Formula	Space group	Case	Theory	⟨d<sub>NN</sub>⟩ [Å]	Slab thickness between the outermost nuclei [Å]	Minimum nearest-neighbour distance [Å]
SnPt<sub>4</sub>	I4/m, No. 87	(100) surface plane, thickness t = 9.4 Å	r²SCAN	2.700	8.153	2.669